Q: What does DFT (PBEsol) give for Cd5S2Se2Te2Zn [Cm, #8]?
A: The V/N is 27.8 Å³/atom.